DFT results

compound & system & functional & remark & log10 of the uptake rate on W(110) over that on Si3N4 (150 °C) & log10 of the uptake rate on W(110) over that on Si3N4 (250 °C) & log10 of the uptake rate on W(110) over that on Si3N4 (350 °C) \\
\hline
pristine W(110) compared with an amorphous Si$_{3}$N$_{4}$ surface carrying 4.3 NH$_{2}$ and 4.3 NH groups per nm² & initial uptake of Mo(CO)6 after the inhibitor benzenethiol (100 Pa; a full layer wherever it stays), precursor at 10 Pa & transition-state theory on rev-vdW-DF2//r2SCAN+rVV10 (no better than guessing on published processes) & this method missed its lab check on sticking probabilities; first steps on ideal surfaces, not a film's selectivity; one patch of a glass that a learned potential made; the slab has a lower form; this approach missed its lab check on selectivity; uptake on W(110) is rough & 8.3 & 5.6 & 5.0 \\